First-principles data

* orthorhombic In$_{4}$GaN$_{5}$ in Imm2, neutral nitrogen vacancy (next to 4 In), vs. pure elements, 30 atoms/cell: GGA-PBEsol defect formation enthalpy ΔH$_{f}$ 1.42 eV
* cubic CaAu$_{7}$ in Fm-3m, neutral calcium vacancy, Au-rich environment, 32 atoms per supercell: SevenNet-l3i5 (machine-learned potential) defect formation enthalpy ΔH$_{f}$ 0.04 eV